- am-Ga2O3, Ga atom (bonded to 4 O at 1.83 to 1.89 Å) (the lower in coupling of 2 such), defect-free quenched configuration #3: LAK on r2SCAN geometries (remark: such values missed their lab check; a learned potential made the glass) ⁷¹Ga QCC (C_Q) -15.2 MHz
- SrHfO3 perovskite with 2 Nb on Hf sites and 1 strontium vacancy per 8 f.u., minimum-energy configuration among those sampled, fully optimized, P1 symmetry, a ≤ b ≤ c in pseudocubic notation: r2SCAN+rVV10 (remark: not checked against measurements) cell length a 4.039 Å, b-axis length 4.047 Å, c lattice parameter 4.058 Å, cell volume per formula unit 66.32 Å3, mean interoctahedral B–X–B bond angle 160.9 deg, largest deviation of α, β or γ from 90° 0.2 deg
- bixbyite In2O3 (space group Ia-3), substitutional lithium impurity at the indium site (Li_In), on In bonded to 6 O at 2.19 Å on average, magnetization 1 μB per cell at charge -1 and 0 μB per cell at charge -2: r²SCAN (remark: one charge is never the lowest (negative U); the host also self-traps holes; from an extrapolated curve; such barriers missed their lab check, and real ones can be far lower) classical barrier to hole trapping by the defect in charge state -2, from configuration-coordinate curves 0.08 eV, Marcus hole-capture barrier, q = -2 0.01 eV
- (111) surface of CsCl-type NiAl with one C atom per periodic cell adsorbed on its terminating Al plane, cell cross-section parallel to the surface: 128 Å²: PBEsol + Boltzmann transport (remark: the same calculation in r2SCAN missed its lab check on pure metals) drift-momentum loss fraction 1 − p on electron scattering (specular = 0) 0.827, dρ/d(1/t) per surface in the thick-film limit 12.94 μΩ cm nm, non-specular (diffuse) scattering cross section per defect 7.9 Å², Δ(ρt)/n_d with n_d in nm⁻² (clean surface as reference) 1.24 μΩ cm nm